First-principles data

r²SCAN on HSE06 geometries predicts that a Ge–H defect pair (Ge_Al–Hᵢ) in sapphire (aluminum oxide) (-1 charge state, S = 1/2, symmetry close to C3) has an integrated spin density summed over all Al sites of 0.01 electrons, an integrated spin density summed over all Ge sites of 0.47 electrons, an integrated spin density summed over all H sites of 0.06 electrons and an integrated spin density summed over all O sites of 0.46 electrons. ωB97M-V/C-PCM//B3LYP-D4 predicts that the aqueous cleavage of the Si-O bond of Si(OH)3-OGe(OH)3 (a cluster model of SiGe's oxide) by HF with H3O⁺ (3 further explicit waters, etchant at 1 mol/L, its parts already together, an alternative to the lowest path found, associative path) (remark: this method missed its lab check) has an effective activation Gibbs energy at 25 °C (maximum rise above the lowest preceding minimum, reactants included) of 77.7 kJ/mol. PBEsol predicts that a 2-atom Pt cluster on bare TiN(100) (lowest form found, unreacted with the surface) (remark: the same calculation in r2SCAN+rVV10 missed its lab check; the program warned about an electronic state) has a mean adsorption energy per atom relative to free atoms (positive = exothermic) of 4.71 eV. rev-vdW-DF2 predicts that the band of the N-H stretch of hydrogen-bonded NH3 bonded to Ga (mixed with the N-H stretch of hydrogen-bonded NH2 bonded to Ga; the highest in wavenumber of 3 such; 3 modes per cell) on GaN(0001) slab with its topmost Ga atoms present as 75% Ga–NH₂ and 25% Ga–NH₃ (supercell cross-section 1.0 nm²) (remark: the slab has an unscreened polarization field) has a mean length of the bonds involved in the stretch of 1.035 Å. r²SCAN-D4//ωB97X-D3(BJ) gives the gas-phase dissociative ionization e⁻ + BF(OH) → B(OH) + F⁺ + 2 e⁻ (remark: not checked against measurements) a thermochemical threshold E_th(0 K) of 22.96 eV. ωB97X-D3(BJ) predicts that gaseous Hf(NH3) (name: amminehafnium) has a ZPVE of 1.003 eV, a lowest harmonic frequency of 226 1/cm and a max. harmonic vib. freq. of 3560 1/cm. r²SCAN+rVV10 with spin–orbit coupling gives Zn-for-W substitution in a freestanding 2H-phase WS₂ monolayer (remark: such values missed their lab check) a (+1/0) CTL above the VBM of -0.08 eV, a donor ionization energy (+1/0) of 1.79 eV, a position of the +1/0 defect transition level relative to E_vac of -5.80 eV, an acceptor ionization energy (0/-1) of 0.89 eV, a (0/-1) CTL below the CBM of 0.82 eV and a position of the 0/-1 defect transition level relative to E_vac of -4.83 eV. rev-vdW-DF2 gives one tungsten atom incorporated in MnP-type RhSi at the silicon lattice site 4.2 Å below the (011) surface terminated by silicon (indexed with b < a < c) (remark: a whole plane shifted sideways, so it may depend on the slab's size) a vertical position of W above the clean surface's outermost atoms of -4.21 Å, a deviation of the tungsten atom from the regular lattice position of 0.46 Å, a distance between W and the closest Rh atom of 2.41 Å, a distance between W and the closest Si atom of 2.78 Å, a Bader charge of the tungsten atom of 1.04 e and a largest host-lattice atomic displacement u_max of 0.53 Å. ωB97M-V without VV10//ωB97X-D3(BJ) predicts that gaseous InBr3(CO) (name: tribromo(carbonyl)indium) (remark: not checked against measurements) has an electronic contribution to the mean static polarizability of 17.1 Å^3. r²SCAN-D4//ωB97X-D3(BJ) predicts that dissociative electron capture by gaseous AlHI to give AlH⁻ and atomic iodine (remark: not checked against measurements) has a thermochemical threshold E_th(0 K) of 2.13 eV. transition-state theory on r²SCAN-D4//ωB97M-V with Lindemann falloff gives the gas-phase reaction BH3 → BH + H2 (remark: the same calculation in ωB97M-V missed its lab check on main-group rates; the saddle lies below the separated products; the program warned about an electronic state) a log10 of the pressure-dependent rate constant in s⁻¹ at 300 °C and 100 Pa of N₂ of -22.1. r²SCAN+rVV10 predicts that rutile TiO2 with 1 Mg for Ti and 1 O vacancy in 8 formula units (lowest arrangement found, (110) film clamped to the lattice of MoO2, space group P1, the ideal rutile cell's axes a ≤ b) (remark: not checked against measurements; for one orientation of the dopants; undoped rutile TiO2 comes out much too soft; includes local shifts around the defects) has an average a-axis polar displacement of titanium atoms of 0.021 Å, a mean Ti polar displacement along the b axis of 0.023 Å and an average Ti polar off-centering along c of 0.069 Å. HSE06 (relaxed in HSE06) predicts that N on O's site in amorphous InGaZnO4 (at an O site originally bonded to Ga at 1.88 Å, Ga at 1.96 Å, Zn at 2.08 Å, In at 2.28 Å) (remark: a learned potential made the glass; not checked against measurements, and a related check on crystals missed; the RPA puts such levels lower in energy; one site in one model) has a (+1/-1) CTL below the CBM of 0.76 eV. B2GP-PLYP-D3(BJ)//ωB97X-D3(BJ) predicts that the gas-phase electron-impact dissociative ionization (InI₃)2 + e⁻ → InI₃⁺ + InI₃ + 2e⁻ (remark: not checked against measurements) has a thermochemical threshold E_th(0 K) of 10.40 eV. HSE06 on r²SCAN geometries gives an O atom (bonded to 1 In, 1 Ga and 2 Zn; 2.62 Å from the defect) at interstitial H (charge -1; as H on metal; nearest metals In at 1.8 Å, Ga at 2.4 Å, In at 2.6 Å, In at 3.2 Å and Zn at 3.4 Å) in a-InGaZnO (In:Ga:Zn = 2:1:1) (remark: such values missed their lab check; a learned potential made the glass; usually not the lowest form at this charge; includes a lasting rearrangement of the glass; the sign means little, as η is near 1) a C_Q(¹⁷O) of -2.67 MHz. optB88-vdW//rev-vdW-DF2 predicts that the reaction NiCp(NO)* → Ni(NO)* + (Cp)* on Si-terminated NiSi2(111) (remark: the same calculation in rev-vdW-DF2 missed its lab check) has an activation energy from the adsorbed reactant of 0.29 eV and a transition-state energy relative to the gas-phase reactant of -1.43 eV.